Relaxed structures from a DFT study of C2H4 adsorbed on fluorinated monoclinic ZrO2(-111), with 18.0 F per nm²

They can include metastable forms and reference structures, such as a clean host or a free molecule. Learned potentials proposed many of the starting structures, and made any amorphous part.

A slab (C2F48H4O48Zr36), relaxed in r2SCAN+rVV10 with the first 48 atoms held:
138
Lattice="11.9703 0 0 -4.9808 11.1149 0 0 0 32" pbc="T T F"
F 9.416 1.998 5.005
F 3.769 5.708 5.004
F -1.879 9.416 5
F 6.556 1.361 5.582
F 0.907 5.067 5.582
F 7.224 8.771 5.582
F 2.499 2.95 5.812
F 8.819 6.657 5.812
F 3.168 10.36 5.813
F -0.054 2.424 5.918
F 6.268 6.127 5.92
F 0.618 9.832 5.919
F 1.662 0.015 6.116
F 7.983 3.722 6.116
F 2.332 7.427 6.116
F 10.669 0.321 6.457
F 5.018 4.027 6.457
F -0.633 7.733 6.457
Zr 9.733 2.516 6.792
Zr 4.082 6.221 6.792
Zr -1.568 9.925 6.79
O 4.276 0.652 6.855
O -1.375 4.358 6.854
O 4.945 8.062 6.856
Zr 6.382 0.217 7.083
Zr 0.731 3.923 7.081
Zr 7.05 7.628 7.082
Zr 3.832 2.529 7.253
Zr -1.818 6.235 7.253
Zr 4.502 9.94 7.253
F 8.421 0.907 7.529
F 2.77 4.612 7.528
F -2.88 8.319 7.529
Zr 0.495 0.382 7.725
Zr 6.815 4.087 7.724
Zr 1.165 7.793 7.724
F 1.828 2.098 7.913
F 8.149 5.802 7.914
F 2.499 9.507 7.915
O 5.924 2.207 7.965
O 0.273 5.912 7.965
O 6.593 9.617 7.966
O -0.662 2.122 8.224
O 5.658 5.827 8.225
O 0.008 9.533 8.225
O 8.57 3.279 8.473
O 2.92 6.984 8.473
O -2.73 10.69 8.473
O 3.852 2.961 9.197
O -1.798 6.674 9.195
O 4.522 10.374 9.211
O 6.664 0.243 9.528
O 1.004 3.945 9.508
O 7.321 7.659 9.515
O 0.222 0.288 9.842
O 6.544 3.989 9.84
O 0.893 7.7 9.838
Zr 5.558 2.019 10.128
Zr -0.094 5.724 10.123
Zr 6.22 9.435 10.144
O 4.253 0.462 10.312
Zr -0.284 2.363 10.334
O -1.402 4.167 10.297
Zr 6.035 6.069 10.331
O 4.92 7.872 10.322
Zr 0.389 9.774 10.34
Zr 8.609 3.543 10.538
Zr 2.953 7.241 10.542
Zr -2.693 10.951 10.543
O 9.722 1.737 10.566
O 4.068 5.44 10.554
O -1.577 9.148 10.566
Zr 2.77 3.883 10.745
Zr -2.879 7.589 10.743
Zr 8.431 0.171 10.776
O 1.781 1.907 11.03
O 8.093 5.617 11.022
O 2.454 9.311 11.039
O 7.326 1.955 11.387
O 1.664 5.66 11.362
O -3.977 9.372 11.372
O 4.478 2.941 11.676
O -1.176 6.633 11.676
O 5.142 10.34 11.73
O -0.242 2.65 12.396
O 6.055 6.309 12.401
O 0.424 10.038 12.406
O 8.988 3.813 12.645
O 2.658 0.084 12.662
O 3.318 7.458 12.656
O 2.401 3.699 12.897
O -3.247 7.393 12.888
O 3.063 11.086 12.931
F 0.17 0.121 12.96
F 6.5 3.803 12.971
F 0.839 7.508 12.965
Zr 1.511 1.825 13.137
Zr 7.828 5.53 13.137
Zr 2.179 9.216 13.145
F 5.532 1.294 13.346
F -0.099 4.991 13.356
F 6.244 8.66 13.352
Zr 4.486 3.369 13.626
Zr -1.162 7.064 13.623
Zr 5.181 10.778 13.695
Zr 7.593 1.975 13.75
Zr 1.947 5.688 13.789
Zr -3.684 9.383 13.784
O 9.698 1.558 13.918
O 4.045 5.249 14.027
O -1.573 8.951 13.98
Zr -1.417 3.397 14.079
Zr 4.909 7.083 14.089
Zr -0.736 10.8 14.108
F 3.287 1.881 14.431
F -2.355 5.572 14.433
F 3.993 9.225 14.388
F 0.326 2.156 14.749
F 6.669 5.888 14.754
F 1.023 9.589 14.764
F 8.399 3.433 14.96
F 2.728 7.172 14.975
F 6.652 10.284 15.026
F -2.845 10.842 14.989
F 5.801 2.976 15.074
F 0.176 6.65 15.067
F 7.343 0.864 15.264
F 1.765 4.525 15.281
F 8.178 8.193 15.27
F 4.586 0.208 15.891
F -1.109 3.857 15.888
F 5.234 7.585 15.889
C 9.912 0.722 16.847
H 9.269 1.595 16.826
H 10.981 0.902 16.857
H 3.357 10.442 16.949
C 4.427 10.606 16.918
H 5.063 9.732 16.984

A slab (C2F48H4O48Zr36), relaxed in r2SCAN+rVV10 with the first 48 atoms held:
138
Lattice="11.9703 0 0 -4.9808 11.1149 0 0 0 32" pbc="T T F"
F 9.416 1.998 5.005
F 3.769 5.708 5.004
F -1.879 9.416 5
F 6.556 1.361 5.582
F 0.907 5.067 5.582
F 7.224 8.771 5.582
F 2.499 2.95 5.812
F 8.819 6.657 5.812
F 3.168 10.36 5.813
F -0.054 2.424 5.918
F 6.268 6.127 5.92
F 0.618 9.832 5.919
F 1.662 0.015 6.116
F 7.983 3.722 6.116
F 2.332 7.427 6.116
F 10.669 0.321 6.457
F 5.018 4.027 6.457
F -0.633 7.733 6.457
Zr 9.733 2.516 6.792
Zr 4.082 6.221 6.792
Zr -1.568 9.925 6.79
O 4.276 0.652 6.855
O -1.375 4.358 6.854
O 4.945 8.062 6.856
Zr 6.382 0.217 7.083
Zr 0.731 3.923 7.081
Zr 7.05 7.628 7.082
Zr 3.832 2.529 7.253
Zr -1.818 6.235 7.253
Zr 4.502 9.94 7.253
F 8.421 0.907 7.529
F 2.77 4.612 7.528
F -2.88 8.319 7.529
Zr 0.495 0.382 7.725
Zr 6.815 4.087 7.724
Zr 1.165 7.793 7.724
F 1.828 2.098 7.913
F 8.149 5.802 7.914
F 2.499 9.507 7.915
O 5.924 2.207 7.965
O 0.273 5.912 7.965
O 6.593 9.617 7.966
O -0.662 2.122 8.224
O 5.658 5.827 8.225
O 0.008 9.533 8.225
O 8.57 3.279 8.473
O 2.92 6.984 8.473
O -2.73 10.69 8.473
O 3.852 2.961 9.197
O -1.798 6.674 9.195
O 4.522 10.374 9.211
O 6.664 0.243 9.528
O 1.005 3.945 9.507
O 7.321 7.659 9.515
O 0.222 0.288 9.842
O 6.544 3.989 9.84
O 0.893 7.7 9.838
Zr 5.558 2.019 10.128
Zr -0.094 5.724 10.123
Zr 6.22 9.435 10.144
O 4.253 0.462 10.311
Zr -0.284 2.362 10.334
O -1.402 4.167 10.296
Zr 6.035 6.069 10.331
O 4.92 7.872 10.322
Zr 0.39 9.774 10.341
Zr 8.609 3.543 10.538
Zr 2.954 7.241 10.542
Zr -2.693 10.951 10.543
O 9.722 1.737 10.567
O 4.069 5.44 10.555
O -1.577 9.148 10.566
Zr 2.77 3.883 10.744
Zr -2.879 7.589 10.743
Zr 8.432 0.171 10.776
O 1.781 1.908 11.03
O 8.093 5.617 11.021
O 2.454 9.31 11.04
O 7.326 1.955 11.387
O 1.664 5.66 11.362
O -3.977 9.372 11.373
O 4.478 2.941 11.675
O -1.176 6.632 11.676
O 5.143 10.34 11.73
O -0.242 2.65 12.396
O 6.056 6.309 12.401
O 0.425 10.038 12.406
O 8.989 3.813 12.644
O 2.659 0.084 12.662
O 3.319 7.458 12.656
O 2.401 3.7 12.897
O -3.247 7.393 12.889
O 3.063 11.086 12.931
F 0.17 0.122 12.959
F 6.501 3.803 12.969
F 0.839 7.508 12.965
Zr 1.511 1.826 13.138
Zr 7.829 5.53 13.137
Zr 2.179 9.216 13.145
F 5.533 1.294 13.346
F -0.099 4.991 13.356
F 6.244 8.661 13.352
Zr 4.487 3.37 13.626
Zr -1.162 7.065 13.623
Zr 5.181 10.779 13.695
Zr 7.593 1.976 13.75
Zr 1.948 5.688 13.788
Zr -3.683 9.384 13.783
O 9.698 1.559 13.918
O 4.046 5.249 14.028
O -1.573 8.951 13.98
Zr -1.416 3.397 14.079
Zr 4.91 7.084 14.089
Zr -0.736 10.8 14.108
F 3.288 1.881 14.43
F -2.353 5.572 14.432
F 3.995 9.226 14.388
F 0.326 2.154 14.749
F 6.67 5.888 14.754
F 1.023 9.59 14.764
F 8.399 3.435 14.959
F 2.728 7.174 14.973
F 6.653 10.285 15.025
F -2.845 10.843 14.988
F 5.803 2.976 15.073
F 0.176 6.651 15.067
F 7.345 0.866 15.266
F 1.765 4.526 15.28
F 8.178 8.194 15.27
F 4.586 0.208 15.89
F -1.108 3.856 15.887
F 5.233 7.583 15.889
C 9.916 0.723 16.848
H 9.272 1.595 16.827
H 10.985 0.904 16.861
H 3.361 10.441 16.946
C 4.432 10.607 16.917
H 5.069 9.733 16.987

A slab (C2F48H4O48Zr36), relaxed in r2SCAN+rVV10 with the first 48 atoms held:
138
Lattice="11.9703 0 0 -4.9808 11.1149 0 0 0 32" pbc="T T F"
F 9.416 1.998 5.005
F 3.769 5.708 5.004
F -1.879 9.416 5
F 6.556 1.361 5.582
F 0.907 5.067 5.582
F 7.224 8.771 5.582
F 2.499 2.95 5.812
F 8.819 6.657 5.812
F 3.168 10.36 5.813
F -0.054 2.424 5.918
F 6.268 6.127 5.92
F 0.618 9.832 5.919
F 1.662 0.015 6.116
F 7.983 3.722 6.116
F 2.332 7.427 6.116
F 10.669 0.321 6.457
F 5.018 4.027 6.457
F -0.633 7.733 6.457
Zr 9.733 2.516 6.792
Zr 4.082 6.221 6.792
Zr -1.568 9.925 6.79
O 4.276 0.652 6.855
O -1.375 4.358 6.854
O 4.945 8.062 6.856
Zr 6.382 0.217 7.083
Zr 0.731 3.923 7.081
Zr 7.05 7.628 7.082
Zr 3.832 2.529 7.253
Zr -1.818 6.235 7.253
Zr 4.502 9.94 7.253
F 8.421 0.907 7.529
F 2.77 4.612 7.528
F -2.88 8.319 7.529
Zr 0.495 0.382 7.725
Zr 6.815 4.087 7.724
Zr 1.165 7.793 7.724
F 1.828 2.098 7.913
F 8.149 5.802 7.914
F 2.499 9.507 7.915
O 5.924 2.207 7.965
O 0.273 5.912 7.965
O 6.593 9.617 7.966
O -0.662 2.122 8.224
O 5.658 5.827 8.225
O 0.008 9.533 8.225
O 8.57 3.279 8.473
O 2.92 6.984 8.473
O -2.73 10.69 8.473
O 3.852 2.963 9.211
O -1.798 6.666 9.197
O 4.522 10.379 9.195
O 6.651 0.25 9.515
O 1.014 3.948 9.528
O 7.324 7.649 9.507
O 0.224 0.29 9.839
O 6.542 3.993 9.842
O 0.894 7.694 9.839
Zr 5.551 2.026 10.144
Zr -0.092 5.724 10.128
Zr 6.226 9.429 10.123
O 4.251 0.463 10.322
Zr -0.28 2.364 10.34
O -1.398 4.167 10.31
Zr 6.036 6.067 10.333
O 4.918 7.872 10.296
Zr 0.385 9.774 10.331
Zr 8.608 3.541 10.543
Zr 2.959 7.248 10.538
Zr -2.696 10.946 10.541
O 9.724 1.738 10.566
O 4.072 5.441 10.566
O -1.582 9.145 10.554
Zr 8.422 0.179 10.743
Zr -2.88 7.588 10.744
Zr 2.781 3.876 10.777
O 1.785 1.9 11.04
O 8.101 5.613 11.03
O 2.443 9.323 11.021
O 7.324 1.962 11.372
O 1.676 5.66 11.387
O -3.986 9.365 11.361
O 4.473 2.93 11.73
O -1.173 6.646 11.675
O 5.144 10.337 11.676
O -0.244 2.629 12.405
O 6.079 6.357 12.396
O 0.405 10.014 12.401
O 3.339 7.519 12.644
O 2.649 0.046 12.655
O 8.978 3.789 12.662
O 2.393 3.676 12.931
O -3.249 7.405 12.896
O 3.073 11.098 12.888
F 0.169 0.098 12.965
F 6.49 3.827 12.958
F 0.851 7.508 12.97
Zr 1.51 1.806 13.144
Zr 7.831 5.531 13.137
Zr 2.178 9.235 13.136
F -0.118 4.999 13.346
F 5.576 1.25 13.352
F 6.221 8.697 13.357
Zr -1.164 7.075 13.626
Zr 5.158 10.769 13.623
Zr 4.513 3.369 13.696
Zr 1.943 5.68 13.75
Zr 7.618 1.973 13.782
Zr -3.703 9.394 13.788
O 4.048 5.264 13.915
O 9.729 1.541 13.978
O -1.604 8.954 14.028
Zr -1.405 3.39 14.108
Zr 4.904 7.102 14.078
Zr -0.74 10.789 14.088
F 3.326 1.815 14.386
F -2.363 5.587 14.43
F 3.966 9.277 14.433
F 6.646 5.859 14.748
F 0.354 2.18 14.763
F 1.02 9.593 14.753
F 5.988 2.874 15.024
F 8.459 3.431 14.989
F 2.749 7.138 14.959
F -2.922 10.879 14.974
F 0.152 6.681 15.073
F 6.496 10.356 15.067
F 7.511 0.782 15.269
F 1.694 4.57 15.265
F 8.085 8.231 15.28
F 4.564 0.174 15.888
F -1.062 3.915 15.89
F 5.213 7.562 15.887
C 4.274 4.429 16.836
H 5.344 4.609 16.85
H 3.631 5.301 16.819
H 2.7 3.034 16.933
C 3.771 3.198 16.902
H 4.407 2.324 16.968
